When the gas-phase reaction SiH3(OH) → SiH2(OH) + H is calculated with PBE0-D3(BJ), the Si-H distance to the leaving ligand in the reactant is 1.488 Å, the total Wiberg-Mayer bond order to the leaving ligand is 0.91, the relaxed force constant of the bond that breaks is 278 N/m, the Bader charge on the leaving ligand in the reactant is -0.69 e and the electronic dissociation energy to unrelaxed fragments is 385 kJ/mol.